Simulation summary

ScAl (Pm-3m), Ni on Sc's site, rich limits set by the pure elements or spontaneous vacancies, ignoring other compounds by RPBE on r²SCAN geometries (remark: not checked against measurements; may not be converged with the cell's size) → solution energy of Ni under Sc-rich conditions, relative to bulk Ni 0.19 eV, solution energy of Ni under Al-rich conditions, relative to bulk Ni -0.68 eV
Li atom dissolved interstitially in amorphous W50Si20N30, relaxed from the largest voids, mean over sites by DFT-r2SCAN (remark: not checked against measurements; a learned potential made the glass) → solution energy with bulk lithium as the reference state -0.57 eV
IrSi (Pnma), W on Ir's site, rich limits set by the pure elements or spontaneous vacancies, ignoring other compounds by optB86b-vdW on r²SCAN geometries (remark: not checked against measurements) → solution energy of W under Ir-rich conditions, relative to bulk W 1.62 eV, solution energy of W under Si-rich conditions, relative to bulk W 0.33 eV
Ru2Al3 (I4/mmm), Na on Ru's site by optB86b-vdW on r²SCAN geometries (remark: not checked against measurements) → Na impurity formation energy, referenced to bulk Na and bulk Ru 3.31 eV